| Crystal | System | Functional | Remark | Arrhenius activation energy of the reaction from the adsorbed state (250 °C) [eV] | Log10 of the rate constant of the reaction from the adsorbed state in s⁻¹ (250 °C) | Log10 of the reverse rate constant in s⁻¹ (250 °C) | Log10 of the reaction probability per collision (250 °C) |
|---|---|---|---|---|---|---|---|
| clean (110) surface of molybdenum | reaction MoCp2H2 → C10H11Mo* + H* (by C-H scission; MoCp2H2 = bis(cyclopentadienyl)dihydridomolybdenum) at a full inhibitor layer of butanethiol (bound by BuSH → C4H9S* + ½ H2; 5.9 per nm²), less one molecule per cell,, 1.54 nm² cell, gas at 10 Pa | transition-state theory on optB88-vdW//r2SCAN+rVV10 | not checked against measurements; from a constrained structure, not a true saddle; the inhibitors move aside, over an unknown barrier; the top may be a constrained point on the way into the layer; with estimated vibrations | 1.26 | -0.1 | 10.4 | -11.3 |
| amorphous SiO₂ with 4.1 OH/nm² | reaction [C4H10O3P]* + Ru(dmbd)(CO)3 → [C4H10O3P]Ru(dmbd)(CO)2* + CO (Ru(dmbd)(CO)3 = tricarbonyl(2,3-dimethylbutadiene)ruthenium) at a full inhibitor layer of butylphosphonic acid (bound by BuPO3H2 + OH* → PC4H10O3* + H2O; 3.4 per nm²), less one molecule per cell,, 1.45 nm² cell, gas at 10 Pa | transition-state theory on optB88-vdW//r2SCAN+rVV10 | not checked against measurements; a higher saddle may lie on the way; an unconfirmed saddle; one patch of a glass that a learned potential made; the reference layer relaxed to a lower form; the slab has a lower form; with estimated vibrations | 1.78 | -3.5 | 10.5 | -12.1 |